Compound  Symmetry  System  Theory  Result  measured
In8Te3Se3S2  P3m1  Si substituting for In (site 4 of 8), 12.5% Si  PBE+D3(BJ)  a 4.092 angstrom; c-axis length 33.03 angstrom; average distance from the dopant site to its 4 nearest neighbors 2.518 angstrom; change in average atomic volume -1.791 %  -
delta-Ni2Al3  -  -  PBE  a 4.036 angstrom; c-axis length 4.920 angstrom; D_calc 4.746 g/cc; average distance from each atom to its closest neighbor 2.446 angstrom; average distance d_avg from Ni to the 11 nearest atoms 2.553 angstrom  a = 4.036, c = 4.901 Å (hexagonal), density = 4.76 g/cm³ (hexagonal)
TaW3S7Se  P3m1  -  PBE+D3(BJ)  a 3.205 angstrom; c-axis length 24.30 angstrom  -
ordered Pd2Ge0.5Si0.5  P-6  substitutional As impurity at the Ge site (site 3 of 3), 1-in-6 replacement  PBE  a 6.649 angstrom; c-axis length 7.020 angstrom; average distance from the dopant site to its 9 nearest neighbors 2.638 angstrom; change in average atomic volume 0.176 %  -
TaNbN  P3m1  substitutional Bi impurity at the Nb site, 1-in-9 replacement  PBEsol  a 3.079 angstrom; c-axis length 4.970 angstrom; average distance from the dopant site to its 3 nearest neighbors 2.559 angstrom; change in average atomic volume 2.137 %  -
nickel carbonate (NiCO3)  R-3c  substitutional Cr impurity at the Ni site, 1-in-8 replacement  PBE  a 4.647 angstrom; c-axis length 14.94 angstrom; average distance from the dopant site to its 6 nearest neighbors 2.035 angstrom; change in average atomic volume 0.923 %  -
SnPbS2  P4/mmm  -  PBEsol  a 4.120 angstrom; c-axis length 5.835 angstrom; D_calc 6.539 g/cc; average distance from each atom to its closest neighbor 2.913 angstrom; average distance d_avg from S to the 6 nearest atoms 2.915 angstrom  SnPbS2 (teallite, Pnma): density = 6.36 g/cm³ (measured on mineral)
TiMoGe2Si2  C2  -  PBEsol  a 4.760 angstrom; unit cell dimension b 8.372 angstrom; c-axis length 4.926 angstrom; D_calc 6.654 g/cc; average distance from each atom to its closest neighbor 2.548 angstrom; conventional unit-cell parameter β 118.6 deg  -
Li2PbTa2O7  I4/mmm  -  PBEsol  a 3.960 angstrom; c-axis length 18.16 angstrom; D_calc 8.106 g/cc; average distance from each atom to its closest neighbor 2.038 angstrom; average distance d_avg from Pb to the 12 nearest atoms 2.785 angstrom  -
sudburyite (palladium antimonide)  -  -  LDA  a 4.060 angstrom; c-axis length 5.537 angstrom; D_calc 9.589 g/cc; average distance from each atom to its closest neighbor 2.722 angstrom; minimum atomic pair distance r_min 2.722 angstrom  a = 4.078, c = 5.592 Å (B8_1 (NiAs type)), density = 9.41 g/cm³ (sudburyite, X-ray density)
diamond-cubic germanium  -  -  PBE  a 5.759 angstrom; D_calc 5.050 g/cc; average distance from each atom to its closest neighbor 2.494 angstrom; shortest distance between non-H atoms 2.494 angstrom  a = 5.658 Å (diamond, table headed low temperature), density = 5.3 g/cm³ (diamond, 300 K)
ordered Ga0.625Al0.375N  Cm  substitutional Cd impurity at the Ga site (site 3 of 4), 1-in-10 replacement  PBEsol  a 10.35 angstrom; unit cell dimension b 6.342 angstrom; c-axis length 7.548 angstrom; average distance from the dopant site to its 4 nearest neighbors 2.155 angstrom; change in average atomic volume 2.231 %  -